H_i defect in amorphous In-Ga-Zn oxide, cation ratio In:Ga:Zn = 4:1:1, charge -1, as a hydroxyl whose O is bonded to In at 2.13 Å, In at 2.37 Å, In at 2.45 Å, with the next O 1.79 Å from H; r2SCAN meta-GGA (remark: a learned potential made the glass; this method's wavenumbers just missed their lab check); O-H stretching mode frequency (harmonic) 3418 cm^-1; length of the O–H bond 0.980 Å; Q$_{B}$(H) 0.57 e
gas-phase dissociation GaMe2(NiPr2) → GaMe2 + NiPr2; PBE0-D3(BJ)//ωB97X-D3(BJ) (remark: not checked against measurements); D_0 3.19 eV
thermally activated (plasma-free) ALD of Al$_{3}$Ta on Al$_{3}$Ta(110) with Al termination, exposures in the order TaF$_{5}$, AlI$_{3}$, H$_{2}$, doses: 10 Pa for 2 s then 100 Pa for 10 s then 100 Pa for 10 s, with 5 s purges; a mean-field microkinetic model on r2SCAN+rVV10//rev-vdW-DF2 (worse than guessing on published processes) (remark: this model missed its lab check; self-limited growth, off the film's composition, with solid Ta3I7 favoured); net Al GPC at 300 °C 0.00 atoms/nm²; net Ta GPC at 300 °C 2.3 atoms/nm²
non-crystalline In-Zn oxide of metal composition In:Zn = 1:1, O atom (neighbours Zn at 1.96 Å (which has 5 O), Zn at 1.97 Å (4 O), Zn at 2.04 Å (4 O), In at 2.17 Å (6 O)), defect-free, quenched sample 2, 1 eV broadening, energy scale calibrated to ZnO's measured peak; r2SCAN with a full core hole (remark: such values missed their lab check; a learned potential made the glass); leading-edge position of the O K-edge XAS at σ$_{abs}$ = 0.25 Mb 532.00 eV; O K-edge absorption centroid position in the 528–548 eV window 538.62 eV; oxygen K-edge absorption peak energy (1st of 3 peaks) 534.8 eV; O K-edge photoabsorption peak location (no. 2 of 3) 538.9 eV; energy of the 3rd of 3 peaks in the O K-edge XAS spectrum 545.5 eV
α-cristobalite SiO$_{2}$(101) with a surface NH$_{2}$ density of 4.9 nm⁻², band of the twist of NH2 bonded to Hf and Si (mixed with the rock of NH2 bonded to Hf and Si; one mode per cell) at the reacting site after the step N-H* + Hf(NEtMe)4 → N-Hf(NEtMe)3* + HNEtMe, 1.6 nm² cell; DFT (PBEsol) (remark: not checked against measurements; one of several forms of this termination; the product may have lower forms); per-cell infrared absorption intensity for light polarized normal to the surface 10 km/mol
N_O defect in a-In-Ga-Zn-O with a cation ratio of In:Ga:Zn = 4:2:3, at an O site originally bonded to Ga at 1.89 Å, Ga at 1.92 Å, In at 2.29 Å, In at 2.30 Å; r2SCAN meta-GGA (remark: a learned potential made the glass; not checked against measurements, and a related check on crystals missed; the RPA puts such levels lower in energy; one site in one model); (−/+) charge transition level below the CBM 0.54 eV
cubic yttrium sesquioxide (space group Ia$\bar{3}$), oxygen-site fluorine, charge 0, spin 1/2, about C1 symmetry, nucleus: O with 4 Y at 2.22 to 2.29 Å, 2.22 Å from the atom with the most spin; HSE06 hybrid DFT (remark: this charge is never the stable one); net p-electron spin within the atom's projector augmented-wave sphere 0.010 electrons
Ti(N(CH3)2)3Cp adsorbed on Si-terminated TiSi(210) (axes b < c < a); optB88-vdW//rev-vdW-DF2 (remark: the same calculation in rev-vdW-DF2 missed its lab check on binding energies); adsorption free energy in the harmonic approximation at 200 °C and 10 Pa 0.19 eV; adsorption free energy in the harmonic approximation at 300 °C and 10 Pa 0.51 eV; adsorption free energy in the harmonic approximation at 400 °C and 10 Pa 0.82 eV